First-principles data

formula  method  grafting energy [eV per site]  ionisation potential [eV]  electron affinity [eV]
−1%-strained Si(111) with a mixed 2:1 H/Cl termination  VASP (PBE)  -0.220  5.11  4.63